DFT results

amorphous InGaZnO4 (cooled at 3 K/ps), O atom (bonded to 2 Ga and 1 Zn; 3.14 Å from the defect) at interstitial H (charge -1; as H on metal; nearest metals In at 1.9 Å, In at 2.0 Å, Ga at 2.7 Å, Ga at 2.8 Å and Zn at 3.0 Å) by r²SCAN (remark: such values missed their lab check; a learned potential made the glass; usually not the lowest form at this charge) → NQCC C_Q for ¹⁷O 5.43 MHz, η_Q 0.49
amorphous oxide of In and Zn in the atomic ratio 5:1, O atom (bonded to 3 In at 2.05 to 2.17 Å), pristine, quenched model 1 by HSE06 on r²SCAN geometries (remark: such values missed their lab check; a learned potential made the glass) → NQCC C_Q for ¹⁷O -4.87 MHz
amorphous In-Ga-Zn-O (In:Ga:Zn = 1:1:2), O atom (neighbours Ga at 1.82 Å (which has 4 O), Ga at 1.86 Å (4 O), Ga at 2.26 Å (6 O); 3.68 Å from the defect) at an O vacancy holding one H (charge +1; as H on metal; the missing O was bonded to 1 In and 2 Zn; nearest metals Zn at 1.8 Å, In at 2.0 Å, Zn at 2.8 Å, Zn at 2.9 Å and Zn at 3.0 Å) by HSE06 on r²SCAN geometries (remark: such values missed their lab check; a learned potential made the glass) → NQCC C_Q for ¹⁷O 5.63 MHz, η_Q 0.55
amorphous In-Ga-Zn-O (In:Ga:Zn = 5:1:6), O atom (bonded to 1 In and 3 Zn; 2.27 Å from the defect) at interstitial H (charge -1; as a hydroxyl; nearest metals Zn at 2.4 Å, Zn at 2.5 Å, In at 2.5 Å, Zn at 2.5 Å and In at 2.9 Å) by HSE06 on r²SCAN geometries (remark: such values missed their lab check; a learned potential made the glass; metals trap two of the electrons, and in HSE06 such forms are almost never as stable as charge +1; includes a lasting rearrangement of the glass) → NQCC C_Q for ¹⁷O -1.82 MHz
amorphous In-Ga-Zn oxide (In:Ga:Zn = 2:1:1), O atom (bonded to 2 In, 1 Ga and 1 Zn; to 3 In and 1 Ga without the defect; 2.55 Å from the defect) at interstitial H (charge -1; as H on metal; nearest metals Zn at 1.6 Å, Zn at 1.7 Å, In at 2.6 Å, Ga at 2.9 Å and Zn at 3.2 Å) by r²SCAN (remark: such values missed their lab check; a learned potential made the glass; usually not the lowest form at this charge; includes a lasting rearrangement of the glass; the sign means little, as η is near 1) → NQCC C_Q for ¹⁷O 1.64 MHz, η_Q 0.96
a-Ga2O3, O atom (bonded to 3 Ga; 3.45 Å from the defect) at interstitial H (charge -1; as a hydroxyl; nearest metals Ga at 2.5 Å, Ga at 2.6 Å, Ga at 2.6 Å, Ga at 2.7 Å and Ga at 3.0 Å) by r²SCAN (remark: such values missed their lab check; a learned potential made the glass; metals trap two of the electrons, and in HSE06 such forms are almost never as stable as charge +1) → NQCC C_Q for ¹⁷O 6.10 MHz, η_Q 0.21
amorphous In-Ga-Zn-O (In:Ga:Zn = 1:2:1), O atom (bonded to 3 Ga and 1 Zn; 3.54 Å from the defect) at interstitial H (charge -1; as H on metal; nearest metals Ga at 1.7 Å, Zn at 1.7 Å, Ga at 2.5 Å, Zn at 2.7 Å and Ga at 3.0 Å) by HSE06 on r²SCAN geometries (remark: such values missed their lab check; a learned potential made the glass; usually not the lowest form at this charge; includes a lasting rearrangement of the glass) → NQCC C_Q for ¹⁷O 2.75 MHz
amorphous In-Ga-Zn-O (In:Ga:Zn = 1:3:2), O atom (bonded to 1 Ga and 2 Zn; 2.71 Å from the defect) at interstitial H (charge +1; as a hydroxyl; nearest metals Zn at 2.2 Å, Zn at 2.4 Å, Ga at 2.4 Å, Zn at 2.5 Å and Zn at 2.5 Å) by HSE06 on r²SCAN geometries (remark: such values missed their lab check; a learned potential made the glass) → NQCC C_Q for ¹⁷O 4.33 MHz